wurtzite GaN (P6_3mc), F interstitial next to the F interstitial, charge -1, spin 1/2, about Cs symmetry, nucleus: N with 3 Ga at 1.90 to 1.96 Å, with the most spin by r2SCAN on HSE06 geometries (remark: in a test radical the isotropic part was over 25% off the all-electron value) => ¹⁴N Fermi contact hyperfine constant 58.6 MHz, ¹⁴N dipolar HFCC A_dip (A∥ = A_iso + 2A_dip) 39.7 MHz
β-Si3N4, H interstitial next to a N vacancy, charge -1, spin 1/2, on the N site with 3 Si at a mean 1.74 Å, about C1 symmetry, nucleus: N with 3 Si at 1.73 to 1.77 Å, 1.77 Å from the atom with the most spin by DFT-HSE06 (remark: this charge is never the stable one) => ¹⁴N Fermi contact hyperfine constant 36.2 MHz, ¹⁴N dipolar HFCC A_dip (A∥ = A_iso + 2A_dip) 2.54 MHz, CQ(¹⁴N) -2.22 MHz, electric field gradient asymmetry parameter 0.11, Voronoi spin population of the atom 0.065 electrons, net s-electron spin within the atom's projector augmented-wave sphere 0.012 electrons